First-principles data

Within harmonic transition-state theory on rev-vdW-DF2, cleavage of MoF6* into MoF5* + F* on a tetragonal MoSi2(112) slab terminated by Si and pre-covered by 6.5 CH3 per nm² (surface cell area 1.24 nm²) (remark: this method missed its lab check on clean surfaces' barriers; the layer has a lower arrangement that the search missed; the saddle has no imaginary mode on a rigid slab; the surface itself rearranges; the layer rearranges into a higher form than its reference, and a lower one may exist; may include a further rebuilding of the surface; any barrier to entering the layer is left out; the saddle is mainly another motion than the bond's breaking; may be too fast, as any rise to the separated fragments isn't counted) is found to have a log10 of the reactive sticking coefficient at 300 °C, neglecting site blocking by the layer of -0.2.

Within harmonic transition-state theory on optB88-vdW//rev-vdW-DF2, the surface reaction Al(CH3)3(a) → Al(CH3)2(a) + CH3(a) on Al-terminated Al3Ta(110) with I preadsorbed at 5.7 atoms nm⁻² (surface cell area 1.4 nm²) (remark: the same calculation in rev-vdW-DF2 missed its lab check on clean surfaces' barriers; any barrier to entering the layer is left out; only an estimate, as no saddle converged) is found to have a log10 of the reactive sticking coefficient at 300 °C, neglecting site blocking by the layer of -2.5.

Within harmonic transition-state theory on rev-vdW-DF2, the reaction HCOOH* → COOH* + H* on Rh(211) precovered with 1.7 acac per nm² (1.78 nm² cell, acac: acetylacetonate) (remark: this method missed its lab check on clean surfaces' barriers; any barrier to entering the layer is left out; no saddle, as the path falls straight to the products) is found to have a log10 of the reactive sticking coefficient at 300 °C, neglecting site blocking by the layer of 0.0.

the reaction SiCl4* → SiCl3* + Cl* on Si-terminated TaSi2(10-12) precovered with 6.5 I per nm² (1.53 nm² cell) was studied in harmonic transition-state theory on r2SCAN+rVV10//rev-vdW-DF2 (remark: the same calculation in rev-vdW-DF2 missed its lab check on clean surfaces' barriers; the barrier may be too high, as the path starts above the reactants' lowest state; the surface itself rearranges; the layer rearranges into a higher form than its reference, and a lower one may exist; the search may have missed a lower arrangement of the layer; DFT didn't follow the whole path; may be too fast, as any rise to the separated fragments isn't counted), where its log10 of the reactive sticking coefficient at 300 °C, neglecting site blocking by the layer equals -28.6.

SiH(CH3)3* → SiH(CH3)2* + CH3* on Mo(110) precovered with 10.7 F atoms/nm² (surface cell area 1.12 nm²) was studied in harmonic transition-state theory on rev-vdW-DF2 (remark: this method missed its lab check on clean surfaces' barriers; the layer has a lower arrangement that the search missed; the layer rearranges into a higher form than its reference, and a lower one may exist; only an estimate, as no saddle converged; may be too fast, as any rise to the separated fragments isn't counted), where its log10 of the reactive sticking coefficient at 300 °C, neglecting site blocking by the layer equals -7.4.

the reaction Ru(dmpd)2* → Ru(CH3C(CH)CHC(CH2)CH3)(dmpd)* + H* on Ru(0001) precovered with 5.0 H per nm² (1.59 nm² cell, dmpd: 2,4-dimethylpentadienyl) was studied in harmonic transition-state theory on RPBE//rev-vdW-DF2 (remark: the search may have missed a lower arrangement of the layer; any barrier to entering the layer is left out; may be too fast, as any rise to the separated fragments isn't counted), where its log10 of the reactive sticking coefficient at 300 °C, neglecting site blocking by the layer equals -15.7.

the reaction ScCp2Cl* → ScCpCl* + (Cp)* on Al/Sc-terminated Al3Sc(111) precovered with 2.5 (Cp) per nm² (surface cell area 2.03 nm²) was studied in harmonic transition-state theory on r2SCAN+rVV10//rev-vdW-DF2 (remark: the same calculation in rev-vdW-DF2 missed its lab check on clean surfaces' barriers; the path may rise further; a lower path may have been missed; only an estimate, as no saddle converged; may be too fast, as any rise to the separated fragments isn't counted; DFT didn't follow the whole path), where its log10 of the reactive sticking coefficient at 300 °C, neglecting site blocking by the layer equals -7.9.

Within harmonic transition-state theory on RPBE//rev-vdW-DF2, the reaction CH3CH2I* → C2H5* + I* on Ir(111) precovered with 1.9 (MeCp) per nm² (1.61 nm² cell) (remark: any barrier to entering the layer is left out; further bonds break past the saddle) is found to have a log10 of the reactive sticking coefficient at 300 °C, neglecting site blocking by the layer of -10.5.

Within harmonic transition-state theory on rev-vdW-DF2, the reaction SiH3CH3* → SiH2CH3* + H* on Si-terminated C54-TiSi2(111) precovered with 10.3 CH3 per nm² (1.36 nm² cell) (remark: this method missed its lab check on clean surfaces' barriers; the layer has a lower arrangement that the search missed; the barrier may be too high, as the path starts above the reactants' lowest state; the surface itself rearranges; counts from the reactant's rearranged layer; may include a further rebuilding of the surface) is found to have a log10 of the reactive sticking coefficient at 300 °C, neglecting site blocking by the layer of -22.0.

Within harmonic transition-state theory on optB88-vdW//rev-vdW-DF2, the reaction Al(N(CH3)2)3* → Al(N(CH3)2)2* + N(CH3)2* on Al-terminated RuAl(100) precovered with 14.9 Al per nm² (surface cell area 1.61 nm²) (remark: the same calculation in rev-vdW-DF2 missed its lab check on clean surfaces' barriers; the layer is metastable; may be too fast, as any rise to the separated fragments isn't counted) is found to have a log10 of the reaction probability per gas-surface collision at 300 °C of 0.0.

the dissociation of Si2H6* into SiH3SiH2* and H* on the Si-terminated (112) surface of tetragonal WSi2 precovered with 14.5 Si/nm² (surface cell area 1.24 nm²) was studied in harmonic transition-state theory on optB88-vdW//rev-vdW-DF2 (remark: the same calculation in rev-vdW-DF2 missed its lab check on clean surfaces' barriers; the surface itself rearranges; the layer rearranges into a lower form than its reference; the search may have missed a lower arrangement of the layer), where its log10 of the reaction probability per gas-surface collision at 300 °C equals -0.3.

the reaction NbI5* → NbI4* + I* on Si-terminated NbSi2(10-12) precovered with 13.7 Si per nm² (1.53 nm² cell) was studied in harmonic transition-state theory on rev-vdW-DF2 (remark: this method missed its lab check on clean surfaces' barriers; the layer has a lower arrangement that the search missed; the barrier may be too high, as the path starts above the reactants' lowest state; no saddle was found on the path; may be too fast, as any rise to the separated fragments isn't counted), where its log10 of the reaction probability per gas-surface collision at 300 °C equals 0.0.